DFT results

* LaBi3Se6 in P21/m, substitutional fluorine on the selenium site (F(Se)), lattice site 2e (0.97, 0.25, 0.11), growth environment where the defect forms most readily: r²SCAN+rVV10 with HSE06 band edges (remark: further charges may be stable) defect formation energy with E_F halfway between the VBM and CBM 0.94 eV